According to HISS, Ru2RhCo5 (P3m1) has an electronic DOS in a window of about ±0.4 eV centered on the Fermi energy of 0.341 states/eV per atom, a spin polarisation near the Fermi level of -22.62 % and a max. atomic spin moment m$_{s}$ of 2.267 Bohr magnetons.
At the HSE03 level, a Co$_{3}$Ta(0001) slab (#194) (d$_{slab}$ = 8.2 Å) shows a calculated band gap of 0.00 eV.